Computed values

Calculations on K6InAs3 in P21/m with PET-OMat-S (machine-learned potential) yield a heat of formation of -0.4 eV atom⁻¹.
Calculations on CrMo3C2N2 in P-3m1 with PBEsol (remark: doubtful) yield a heat of formation of -0.4 eV atom⁻¹.